Calculated properties

* Bi11PtTa3MoO28 (space group P1): r2SCAN computed E_gap 1.11 eV
* Ni5Zn3GaAs (space group #8): HSE06 computed E_gap 0.00 eV
* La4Pd6O19 (space group #197): r2SCAN computed E_gap 0.00 eV
* AlP (space group P-3m1): HSE06 computed E_gap 1.39 eV; vs measured: AlP (F-43m): band gap 2.45 eV (300 K, indirect)
* rock-salt GaN (space group Fm-3m): HSE06 computed E_gap 1.94 eV; vs measured: GaN (2H, P63mc): band gap 3.4 eV
* Mo3ReSi8 (space group C2/m): r2SCAN computed E_gap 0.00 eV
* hcp Cd (space group P63/mmc), no spin: r2SCAN computed E_gap 0.00 eV; vs measured: Cd (P63/mmc): band gap 0 eV (a metal, no gap)
* Bi15MoAs8S12 (space group P3m1): r2SCAN+rVV10 computed E_gap 0.39 eV
* HfPtSn (space group #216): r2SCAN+rVV10 computed E_gap 1.05 eV
* K2Pb2O3 (space group I213): HSE06 computed E_gap 2.39 eV
* YB3O6 (yttrium metaborate) (space group #194): HSE06 computed E_gap 5.78 eV
* ZnAlMoO4 (space group #160): r2SCAN computed E_gap 2.09 eV
* Ra2ScZrO5F (space group P4mm): HSE06 computed E_gap 4.28 eV
* Ag2MgO4 (space group #88): HSE06 computed E_gap 2.37 eV
* BaCaTi2O6 (space group #26): r2SCAN computed E_gap 2.76 eV
* BaRh3IrAl4 (space group #129): r2SCAN+rVV10 computed E_gap 0.00 eV
* Pt2Ag2Hg (space group I4/mmm), no spin: r2SCAN computed E_gap 0.00 eV
* NaAlCr4Te8 (space group F-43m): r2SCAN computed E_gap 0.40 eV
* β-stannous fluoride: DD-RSH-CAM with spin-orbit coupling computed E_gap 5.50 eV
* LiCuCdSiSe2S2 (space group #7): HSE06 computed E_gap 2.39 eV
* MgAl3As3Te (space group #26): r2SCAN computed E_gap 2.01 eV
* LuBi3O6 (space group I-42m): r2SCAN computed E_gap 2.71 eV
* GaSiS (space group R-3m): HSE06 computed E_gap 1.85 eV
* LuAcS3 (space group Cmcm): HSE06 computed E_gap 1.71 eV
* Cs2Bi4O11 (space group #12): r2SCAN computed E_gap 0.99 eV
* Ba2Th2SbAs3 (space group #166): r2SCAN+rVV10 computed E_gap 0.37 eV
* Pb5Ir3O14 (space group R-3m): r2SCAN computed E_gap 0.00 eV
* Be2GaGe2N5 (space group #4): HSE06 computed E_gap 4.46 eV
* Sr4(CN2)N2 (space group #62): HSE06 computed E_gap 2.17 eV
* AgF3 (silver trifluoride) (space group #178): r2SCAN computed E_gap 0.68 eV
* Tl2Ba5Mn5(SO4)12 (space group #3): r2SCAN+U computed E_gap 2.09 eV
* ordered Mg0.125Zn0.875O (space group #8): DD-r2SCANH with spin-orbit coupling computed E_gap 3.79 eV